Calculated properties

Within r²SCAN, antisite Ga on the As sublattice adjacent to interstitial Li (Ga_As–Li_i) in cubic gallium monoarsenide (most favourable atomic arrangement for each defect charge) is found to have a relaxation volume (charge -1, Fermi level at the valence band top) of 10.9 Å³, a relaxation volume (charge -1, Fermi level at the conduction band bottom) of -6.9 Å³, a slope of the formation energy with tensile biaxial strain in the (001) plane (charge -1, Fermi level at the valence band top) of -56 meV/%, a slope of the formation energy with tensile strain under uniaxial stress along [110] (charge -1, Fermi level at the valence band top, minimum over orientations) of -33 meV/% and a slope of the formation energy with tensile strain under uniaxial stress along [110] (charge -1, Fermi level at the valence band top, maximum over orientations) of -22 meV/%.
A substitutional Al impurity at the Ge site adjacent to a substitutional F impurity at the O site (AlGe–FO) in alpha-quartz germanium(IV) oxide (charge -1, spin 1/2, about C1 symmetry, nucleus: Al with 3 O at 1.72 to 1.74 Å and 1 F at 1.73 Å, part of the defect, 3.28 Å from the atom with the most spin) was studied in DD-PBE0 on HSE06 geometries (remark: this charge is never the stable one), where its quadrupole coupling eQVzz/h of ²⁷Al equals 6.43 MHz and its net spin on the atom (in its Voronoi cell) equals 0.003 electrons.
Within HSE06-D3(BJ)//r2SCAN+rVV10 with a CCSD(T) cluster correction, the reaction N-H* + Si3H8 → N-SiH2(SiH3)* + SiH4 (first ligand exchange) on (0001) surface of β-Si3N4 covered with NH2 (6.0 nm⁻²) and NH (6.0 nm⁻²) (A_cell = 1.50 nm²) (remark: r2SCAN+rVV10 missed its lab check on barriers; a higher saddle may lie on the way; the saddle covers only part of the step) is found to have an activation barrier (from the adsorbed state) of 1.30 eV, a transition-state energy (relative to the separated reactants) of 0.73 eV, a reverse barrier (from the adsorbed products) of 1.84 eV and an overall barrier (largest rise from any state to a later one, desorption included) of 1.30 eV.
Within r2SCAN+rVV10, tetragonal (P42/nmc) Hf0.5Zr0.5O2 with Sn on 6.25% of the cation sites (clamped to the polar phase's (111) plane at +2% biaxial strain, in its own lowest orientation, one quasi-random Hf15Zr15Sn2O64 cell) (remark: the tetragonal cell is distorted, and is tetragonal only on average) is found to have a density of 8.110 g/cm³ and an effective polar phonon frequency of 218 cm-1.
The band of the antisymmetric N-C stretch of CH3 bonded to N (mixed with the rock of CH3 bonded to N; one mode per cell) at the reacting site after the step SiMe3(NMe2) → SiMe3* + NMe2* on clean Cu(110) (1.1 nm² per periodic cell) was studied in GGA-PBEsol (remark: not checked against measurements; the product may have lower forms), where its infrared intensity (per cell, field normal to the surface) equals 0.0 km/mol.
An O-site vacancy (VO) in rutile titanium(IV) oxide (net magnetization 0 μB (q = +2), 1 μB (q = +1)) was studied in HSE (remark: depends on the cell's size; from an extrapolated curve; such values missed their lab check), where its relaxation energy (charge +1, from the geometry of charge +2) equals 0.85 eV and its Huang Rhys factor (charge +1, from the geometry of charge +2) equals 18.
A substitutional Ca impurity at the Ga site adjacent to interstitial Li (Ca_Ga–Li_i) in β-gallium sesquioxide (C2/m) (charge +1, spin 1/2, on the Ga site with 6 O at a mean 2.00 Å, about C1 symmetry, nucleus: Ga with 4 O at 1.80 to 1.91 Å, 1.91 Å from the atom with the most spin) was studied in DD-PBE0 on HSE06 geometries, where its quadrupole coupling eQVzz/h of ⁶⁹Ga equals 36.9 MHz and its net spin on the atom (in its Voronoi cell) equals -0.005 electrons.
The reaction O-H* + AlEt3 → O-AlEt2* + C2H6 (first ligand exchange) on hydroxylated monoclinic HfO2(001), with 7.6 bridging OH per nm² (1.06 nm² cell) was studied in transition-state theory on HSE06-D3(BJ)//r2SCAN+rVV10 (remark: r2SCAN+rVV10 missed its lab check on barriers), where its log10 of the rate constant of crossing the barrier in s⁻¹ (from the adsorbed state, 100 °C) equals 9.3, its log10 of the rate constant of crossing the barrier in s⁻¹ (from the adsorbed state, 200 °C) equals 10.1, its log10 of the rate constant of crossing the barrier in s⁻¹ (from the adsorbed state, 300 °C) equals 10.5 and its log10 of the rate constant of crossing the barrier in s⁻¹ (from the adsorbed state, 400 °C) equals 10.9.
Within r2SCAN-D4//ωB97X-D3(BJ), the product complex of the gas-phase protolysis Ni(CH2CHCH2)Cp + HN(CH3)2 → Ni(N(CH3)2)Cp + CH3CHCH2 (singlet state) (remark: not checked against measurements) is found to have an enthalpy at 298 K relative to the separated reactants of 3.2 kJ/mol.
the V(110)/wz-GaN(0001)/V(110) heterostructure under short-circuit conditions (8 cation planes, bcc V adopting the film's in-plane lattice, monodomain film) was studied in spin-polarized r2SCAN+rVV10 on geometries relaxed without spin (remark: the same calculation in r2SCAN+rVV10 missed its lab check; an interface reacted; a band edge is near the Fermi level in r2SCAN+rVV10, so carriers may spill into the film; includes any change in the interface's bonding), where its change in the electron barrier on polarization switching (pointing away from the electrode minus toward it) equals -1.19 eV.
Within rev-vdW-DF2//r2SCAN+rVV10, the etch step *OH + *OH → *O + H2O(g) (H2O forming from OH and a neighbouring OH; once the site has reacted with 2 HCl) on clean monoclinic ZrO2(001) surface (A_cell = 1.07 nm²) (remark: not checked against measurements; the initial surface may have a lower form; the surface is metastable, as it has a lower form) is found to have an activation barrier of 1.18 eV and an overall barrier (largest rise from any state to a later one, desorption included) of 1.65 eV.
an O vacancy with added H near the interface of monoclinic HfO2(001) on amorphous SiO2 (0.7 Å into the monoclinic HfO2 from interface 1) was studied in r²SCAN (remark: one site in one model; includes a wider rearrangement of the stack; its rebonding leaves an atom further out short of a bond; the same calculation in HSE06 missed its lab check), where its transition level above valence band of monoclinic HfO2 (+1/-1) equals 3.91 eV.
The band of the Si-O stretch of OH bonded to Si (mixed with the bend of OH bonded to Si; motion of the slab's own bonds; the higher in wavenumber of 2 such; 2 modes per cell) at the reacting site after the step O-H* + Hf(MeCp)2Me(OMe) → O-Hf(MeCp)2Me* + MeOH on hydroxylated α-cristobalite SiO2(101) (single silanols, 4.9 OH/nm²) (1.6 nm² per periodic cell) was studied in GGA-PBEsol (remark: the product may have lower forms), where its mean length of the stretching bonds equals 1.632 Å.
Within r2SCAN+rVV10, the ligand transfer F* + Sn(acac)2 → acac* + SnF(acac), which hands acac to a top Y atom (originally bonded to 8 F) on YF3(010) (1.66 nm² cell) (remark: not checked against measurements) is found to have an adsorption energy before reaction (negative if bound) of -1.17 eV, a reaction energy (from the separated reactants to the separated products) of -0.11 eV, a reaction energy (from the separated reactants to the adsorbed products, before desorption) of -1.50 eV, a desorption energy of the gaseous product of 1.39 eV and a reaction energy (from the separated reactants to the separated products, in the surface's lowest form found) of -0.31 eV.
Within r2SCAN+rVV10, a shorted metal-ferroelectric-metal structure of Pca2_1 ZrO2(001) with W(110) as top and bottom electrodes (8 cation planes thick, bcc W strained to fit the film, abrupt single-domain model, polarization counted from cubic fluorite, with 1/2 N added for each outermost cation at its top interface, polarized toward the top interface, planes counted from the interface that the polarization points away from) (remark: not checked against measurements) is found to have a mean cation Bader charge in cation plane 7 of 2.68 e and a mean cation Bader charge in cation plane 8 of 2.45 e.
Within PBEsol ΔSCF on HSE06 geometries, an O atom (bonded to 2 Si at 1.62 to 1.64 Å with an angle of 131°; 2.5 Å from the defect's centre; 2.9 Å into the amorphous SiO2 from the interface) at an O vacancy (charge 0; 2.7 Å into the amorphous SiO2 from the interface) in a stack of SiO2 on Si(001) under 1.5% biaxial compression (remark: atoms' shifts narrowly missed their lab check; one small model of the interface) is found to have a core-level O 1s binding-energy shift (relative to the same atom without the defect) of -0.30 eV, an initial-state part of the O 1s shift (relative to the same atom without the defect) of -0.05 eV and a final-state (screening) part of the O 1s shift (relative to the same atom without the defect) of -0.25 eV.
Within LAK on r2SCAN geometries, cubic In2O3 (space group Ia-3) in which P replaces 3.12% of the In atoms (9.5×10²⁰ cm⁻³) (neutral dopants periodically arranged on sites of symmetry 2 with 6-fold oxygen coordination, undoped lattice constants from r2SCAN, SOC omitted) (remark: the same calculation in HSE06 missed its lab check) is found to have a Fermi level above the valence band edge of 3.466 eV, a rise of the absorption edge of 1.579 eV, an optical effective mass of the electrons of 0.472 m_e and a unscreened plasma energy of 2.36 eV.
The reaction WF6 → WF5* + F* (dissociative adsorption) on bare InP(110) facet (in-plane supercell area 1.47 nm²) was studied in RPBE//r2SCAN+rVV10 (remark: r2SCAN+rVV10 missed its lab check on barriers), where its activation barrier (from the adsorbed state) equals 0.71 eV, its transition-state energy (relative to the separated reactants) equals 1.10 eV, its reverse barrier equals 0.61 eV and its overall barrier (largest rise from any state to a later one) equals 1.10 eV.
A substitutional Co impurity at the Al site (CoAl) in wurtzite aluminium nitride (P63mc) (charge -1, spin 3/2, about C3v symmetry, nucleus: Al with 4 N at 1.84 to 1.91 Å, 3.11 Å from the atom with the most spin, mean of 6 alike) was studied in DD-PBE0 on HSE06 geometries (remark: the isotropic part lacks core polarization), where its isotropic ²⁷Al hyperfine coupling a equals 1.14 MHz and its axial ²⁷Al hyperfine coupling b (A∥ = a + 2b) equals 0.56 MHz.
a single Ag adatom on F-terminated Si(111) (one F per surface Si atom) was studied in GGA-PBEsol (remark: the same calculation in r2SCAN+rVV10 missed its lab check on metal adatoms; an idealized termination), where its adsorption energy from the free atom (negative if bound) equals -0.860 eV.
Within r²SCAN, an O atom (bonded to 4 In; 3.38 Å from the defect) at an O vacancy (charge +2; the missing O was bonded to 2 In and 1 Ga; nearest metals In at 1.4 Å, In at 2.5 Å, Zn at 2.9 Å, Ga at 3.0 Å and Zn at 3.3 Å) in amorphous multicomponent oxide with In, Ga and Zn cations in a mole ratio of 5:1:3 (remark: not checked against measurements; a learned potential made the glass; includes a lasting rearrangement of the glass; without the cell's charged background, about 0.2 eV higher per unit of positive charge; with the core hole its sign may differ) is found to have an initial-state O 1s binding-energy shift (relative to its element's mean in the defect-free film) of 0.52 eV and an initial-state O 1s binding-energy shift (relative to the same atom without the defect) of 0.22 eV.
the gas-phase ligand exchange WBr5 + AlCl3 → WBr4Cl + AlBrCl2 was studied in PBE0-D3(BJ)//ωB97X-D3(BJ) (remark: not checked against measurements; strong spin-orbit coupling is left out), where its reaction enthalpy at 298 K equals 1.6 kJ/mol.
A substitutional Ca impurity at the Y site adjacent to a substitutional N impurity at the O site (CaY–NO) in cubic yttrium sesquioxide (Ia-3) (C1-symmetric defect with net charge +2) was studied in RPBE at r2SCAN's lattice, where its bond length N-O (at the defect) equals 1.276 Å.
Within r²SCAN, Mg diffusion by exchange with a vacancy in rhodium monosilicide (Pnma) (substitutional on the Si site, paired with a Si vacancy, b < a < c setting, chemical potentials limited by the elemental phases or spontaneous vacancy formation, competing compounds neglected) (remark: this method missed its lab check; diffusion in real samples may be far faster) is found to have an activation energy of diffusion with equilibrium vacancies (Rh-rich) of 2.14 eV and an activation energy of diffusion with equilibrium vacancies (Si-rich) of 3.83 eV.
Within HISS, a Ga vacancy near the interface of SiO2 on the polar faces of Al0.25Ga0.75N (1.2 Å into the Al0.25Ga0.75N from interface 2, the N face, (000-1), of Al0.25Ga0.75N against SiO2, at a site bonded to 4 N) (remark: one site in one model; a metastable level in HSE06; the defect moves or rebonds away from this site; the same calculation in HSE06 missed its lab check) is found to have a transition level above valence band of Al0.25Ga0.75N (-1/-2) of 2.27 eV.
Within rev-vdW-DF2, Rh(hfac)(CO)2(ads) → Rh(hfac)(CO)(ads) + CO(ads) on Rh(211) bearing 4.5 Si atoms per square nanometre (1.78 nm² cell, hfac: hexafluoroacetylacetonate) (remark: this method missed its lab check on clean surfaces' barriers; DFT didn't follow the whole path) is found to have an activation barrier from the adsorbed reactant of 0.22 eV and an energy of the transition state relative to the gas-phase reactant of -3.18 eV.
an O vacancy with added NH near the interface of amorphous HfO2 on amorphous In2O3 (2.0 Å into the amorphous HfO2 from interface 1) was studied in HSE (remark: one site in one model; a lower state of another sort isn't counted; a lower structure may be missing; the passivant doesn't stay bonded at the defect; the defect moves or rebonds away from this site; a nearby site is lower; not checked against measurements), where its passivation reaction energy (negative if exothermic) exchanging atoms with N2 molecules and H2 molecules (Fermi level at mid-gap of amorphous In2O3) equals -0.99 eV and its passivation reaction energy (negative if exothermic) from NH3, releasing H2 (Fermi level at mid-gap of amorphous In2O3) equals 0.12 eV.
Within RPBE//rev-vdW-DF2, AlCl on RuAl(110) with mixed Al/Ru termination (slab cell with a surface area of 1.01 nm²) (remark: not checked against measurements; lies above a mixture of thinner and denser layers in rev-vdW-DF2) is found to have a mean adsorption energy per adsorbate (negative if bound) (2.0 per nm²) of -2.80 eV, a mean adsorption energy per adsorbate (negative if bound) (3.9 per nm²) of -2.85 eV and a mean adsorption energy per adsorbate (negative if bound) (5.9 per nm²) of -2.84 eV.
Within LAK ΔSCF on r2SCAN geometries, the nearest metal to an H on metal at an O vacancy holding one H (charge +1) in amorphous InGaO_x (In/Ga = 2/1) (remark: not checked against measurements; a learned potential made the glass; without the cell's charged background, about 0.2 eV higher per unit of positive charge; some sites include a lasting rearrangement of the glass) is found to have a core-level In 3d binding-energy shift (relative to its element's mean in the defect-free film, mean over 10 sites where that is In) of 0.20 eV, a core-level In 3d binding-energy shift (relative to its element's mean in the defect-free film, lowest of 10 sites where that is In) of -0.29 eV, a core-level In 3d binding-energy shift (relative to its element's mean in the defect-free film, highest of 10 sites where that is In) of 0.58 eV, a core-level In 3d binding-energy shift (relative to its element's mean in the defect-free film, mean over the 3 sites where it's bonded to 4 O and 1 H) of 0.17 eV and a core-level In 3d binding-energy shift (relative to its element's mean in the defect-free film, mean over the 5 sites where it's bonded to 5 O and 1 H) of 0.28 eV.
Within PBE0-D3(BJ)//ωB97X-D3(BJ), the reactant complex of the gas-phase abstraction Sc(Me-amd)Cp2 + H → Sc(CH3NC(CH2)NCH3)Cp2 + H2 (doublet; Me-amd: N,N'-dimethylacetamidinate) (remark: not checked against measurements) is found to have an enthalpy at 298 K relative to the separated reactants of -0.1 kJ/mol.
An O atom (bonded to 3 In; 2.64 Å from the defect) at interstitial H (charge -1; as H on metal; nearest metals In at 1.7 Å, In at 2.2 Å, In at 2.6 Å, In at 2.8 Å and In at 2.9 Å) in amorphous In2O3 (a-In2O3) was studied in LAK on r2SCAN geometries (remark: such values missed their lab check; a learned potential made the glass; usually not the lowest form at this charge), where its quadrupole coupling C_Q of ¹⁷O equals 3.22 MHz.
The reaction CH3* + H* → CH4(g) (recombinative desorption) at two bonded surface atoms (Al-CH3 and As-H) on (110) face of AlAs, otherwise bare (A_cell = 1.36 nm²) was studied in r2SCAN+rVV10, where its C-H distance at the transition state (a bond that the reaction forms) equals 1.62 Å, its Al-C distance at the transition state (a bond that the reaction breaks) equals 2.06 Å, its As-H distance at the transition state (a bond that the reaction breaks) equals 1.77 Å and its lower bound on the transition state's imaginary frequency equals 924 cm-1.